First-principles data

- Hf2TiS5Se, neutral Se-on-S antisite (site 2 of 5) in a sheet, 27-atom cell: r2SCAN+D3(BJ)-ATM ionization potential (IP) 6.23 eV
- HfPd5Zn in P4/mmm, neutral Zn_Hf defect, relative to the pure elements, supercell of 28 atoms: r2SCAN+D3(BJ)-ATM E_f 2.65 eV
- Pd5Au7 in C2/m, (100) surface, 12.8 Å film: r2SCAN+SOC work function 5.19 eV
- TiRh2Al8 in Immm: r²SCAN D(E) averaged from about 0.4 eV below to about 0.4 eV above E_F 0.338 states/eV per atom